{"formula": "CHN4⁻(aq)", "case": "singlet; ligand, in any protonation state: tetrazolate", "xc": "B3LYP-D4/C-PCM with no outer waters", "highest vibrational wavenumber in the harmonic approximation [cm⁻¹]": 3254}
{"formula": "gas-phase reaction Si(CH3)2(N(CH3)2)2 + Si(NH2)(OSiH3)3 → Si(CH3)2(N(CH3)2)(NHSi(OSiH3)3) + HN(CH3)2", "case": "second reactant: a molecular model of an amino group on oxide; surface modeled: silicon oxynitride", "xc": "r²SCAN-D4//ωB97X-D3(BJ)", "remark": "not checked against measurements", "enthalpic barrier at 298 K from infinitely separated reactants along the singlet reaction path [kJ/mol]": 99.3}
{"formula": "splitting of surface-bound SiI3N(C(CH3)(NCH(CH3)2))(CH(CH3)2) into surface-bound SiI3 and N,N'-diisopropylacetamidinate fragments on the Si-terminated (111) face of CoSi2", "case": "iPr-amd: N,N'-diisopropylacetamidinate", "xc": "r²SCAN+rVV10//rev-vdW-DF2", "remark": "not checked against measurements; a lower, chelated state may have been missed", "energy of reaction with all species adsorbed separately [eV]": -2.37}
{"formula": "amorphous Ga-Zn oxide (Ga:Zn = 1:1)", "case": "Zn atom (neighbours O at 1.87, 1.90 and 1.91 Å; nearest metal Ga at 3.03 Å; 2.11 Å from the defect) at an O vacancy (charge +1; the missing O was bonded to 1 Ga and 3 Zn; nearest metals Ga at 1.8 Å, Zn at 2.1 Å, Zn at 2.7 Å, Ga at 2.8 Å and Zn at 3.1 Å)", "xc": "r²SCAN", "remark": "not checked against measurements; a learned potential made the glass; the isotropic part lacks core polarization; this form is never the stable one in HSE06", "zinc-67 isotropic hyperfine constant [MHz]": -1.8, "smallest-magnitude principal value of the ⁶⁷Zn hyperfine tensor [MHz]": 3.1, "principal value of A(⁶⁷Zn) with the second-largest magnitude [MHz]": -3.7, "principal ⁶⁷Zn HFCC (largest in magnitude) [MHz]": -4.9}
{"formula": "amorphous 1:1:2 indium-gallium-zinc oxide", "case": "Ga atom (neighbours O at 1.82, 1.85, 1.85 and 1.86 Å; nearest metal Ga at 3.06 Å; 2.46 Å from the defect) at interstitial H (charge 0; as H on metal; nearest metals Zn at 1.7 Å, Ga at 2.0 Å, Zn at 2.3 Å, Ga at 2.5 Å and Ga at 3.4 Å)", "xc": "HSE06 on r²SCAN geometries", "remark": "a learned potential made the glass; the structure isn't a minimum in HSE06; this form is never the stable one in HSE06", "s-projected atomic spin population (PAW sphere) [electrons]": -0.002, "p-projected spin density integrated over the atomic PAW sphere [electrons]": -0.003, "d-projected spin population within the atomic PAW sphere [electrons]": -0.001}
{"formula": "NiAl", "sg": "Pm-3m", "case": "Ge on Ni's site", "xc": "PBEsol on r²SCAN geometries", "remark": "not checked against measurements", "solution energy of Ge relative to bulk Ge and bulk Ni [eV]": 2.27}
{"formula": "gas-phase reaction MgCp(tBu) → MgCp + tBu", "xc": "PBE0-D3(BJ)", "remark": "not checked against measurements", "reaction enthalpy for bond cleavage at 298 K [kJ/mol]": 186.3, "entropy of reaction at 298 K and 1 bar [J/(mol K)]": 164}
{"formula": "reaction CrOF4(g) → CrF4(g) + O(g)", "xc": "B2GP-PLYP-D3(BJ)//ωB97X-D3(BJ)", "remark": "not checked against measurements; the double hybrid and the other functionals disagree", "BDE at 0 K [eV]": 3.28}